r2SCAN run on NiTi (space group No. 62), (001) slab, 10.1 Å thin film finished: surface formation energy = 2.3 J m⁻²